Calculated properties

When Pa3NpN7 (space group Cmcm, #63) is calculated with DFT (r2SCAN), the protactinium 6d occupation number per atom is 1.8, the VBM-referenced center of mass of the occupied Pa 6d partial DOS is -3.30 eV, the protactinium 5f occupation number per atom is 1.5, the VBM-referenced center of mass of the occupied Pa 5f partial DOS is -1.70 eV, the neptunium 6d occupation number per atom is 1.8 and the VBM-referenced center of mass of the occupied Np 6d partial DOS is -3.39 eV.
When MnAs2Te4 (space group C2/m, #12) is calculated with r2SCAN+rVV10, the tellurium 5s occupation number per atom is 1.9, the VBM-referenced center of mass of the occupied Te 5s partial DOS is -11.18 eV, the tellurium 5p occupation number per atom is 4.3 and the VBM-referenced center of mass of the occupied Te 5p partial DOS is -2.82 eV.
We ran DFT (r2SCAN) on LiEu2IrO6 (space group P21/c, #14) and found that its europium 5d occupation number per atom is 1.1, its band center ε_5d − E_F of occupied Eu states is -4.07 eV, its europium 4f occupation number per atom is 6.4, its band center ε_4f − E_F of occupied Eu states is -0.90 eV, its iridium 5d occupation number per atom is 6.2 and its band center ε_5d − E_F of occupied Ir states is -5.17 eV.
We ran DFT (r2SCAN) on La12Fe6Sb (space group Im-3, #204) and found that its lanthanum 5d occupation number per atom is 2.3, its band center ε_5d − E_F of occupied La states is -1.46 eV, its lanthanum 4f occupation number per atom is 0.1, its band center ε_4f − E_F of occupied La states is -1.15 eV, its iron 3d occupation number per atom is 6.8 and its band center ε_3d − E_F of occupied Fe states is -2.21 eV.
We ran r2SCAN+U on Na3Sr2MoO6 (space group C2/m, #12) and found that its molybdenum 4d occupation number per atom is 3.5, its VBM-referenced center of mass of the occupied Mo 4d partial DOS is -4.66 eV, its oxygen 2p occupation number per atom is 5.2 and its VBM-referenced center of mass of the occupied O 2p partial DOS is -3.18 eV.
When C13H15ClN2O (space group P21) is calculated with r2SCAN+rVV10, the carbon 2p occupation number per atom is 2.8, the VBM-referenced center of mass of the occupied C 2p partial DOS is -5.37 eV, the hydrogen 1s occupation number per atom is 0.7, the VBM-referenced center of mass of the occupied H 1s partial DOS is -5.97 eV, the oxygen 2p occupation number per atom is 4.8 and the VBM-referenced center of mass of the occupied O 2p partial DOS is -3.92 eV.
We ran r2SCAN+rVV10 on Rb2NbOCl5 (space group I4mm, #107) and found that its rubidium 4p occupation number per atom is 6.0, its VBM-referenced center of mass of the occupied Rb 4p partial DOS is -8.83 eV, its niobium 4d occupation number per atom is 2.9, its VBM-referenced center of mass of the occupied Nb 4d partial DOS is -3.28 eV, its oxygen 2p occupation number per atom is 4.6 and its VBM-referenced center of mass of the occupied O 2p partial DOS is -2.59 eV.
We ran DFT (r2SCAN) on ScNiBC (space group P4/nmm, #129) and found that its scandium 3d occupation number per atom is 1.7, its band center ε_3d − E_F of occupied Sc states is -2.91 eV, its nickel 3d occupation number per atom is 8.8, its band center ε_3d − E_F of occupied Ni states is -2.47 eV, its boron 2p occupation number per atom is 2.6 and its carbon 2p occupation number per atom is 3.4.
We ran DFT (r2SCAN) on LaPd2Si2 (space group P4/nmm) and found that its lanthanum 5d occupation number per atom is 2.2, its band center ε_5d − E_F of occupied La states is -2.62 eV, its lanthanum 4f occupation number per atom is 0.2, its band center ε_4f − E_F of occupied La states is -2.12 eV, its palladium 4d occupation number per atom is 9.2 and its band center ε_4d − E_F of occupied Pd states is -3.96 eV.
We ran DFT (r2SCAN) on Ba2Mg6ZnIn (space group R-3m, #166) and found that its indium 5p occupation number per atom is 4.0 and its band center ε_5p − E_F of occupied In states is -1.85 eV.
When Ba2Zn3InGa4 (space group P-4m2) is calculated with DFT (r2SCAN), the indium 5p occupation number per atom is 2.4, the band center ε_5p − E_F of occupied In states is -3.35 eV, the gallium 4s occupation number per atom is 1.5, the band center ε_4s − E_F of occupied Ga states is -5.92 eV, the gallium 4p occupation number per atom is 2.8 and the band center ε_4p − E_F of occupied Ga states is -2.32 eV.
When Ca3Ni2Zn2As4 (space group P-3m1, #164) is calculated with DFT (r2SCAN), the arsenic 4p occupation number per atom is 4.6 and the band center ε_4p − E_F of occupied As states is -2.89 eV.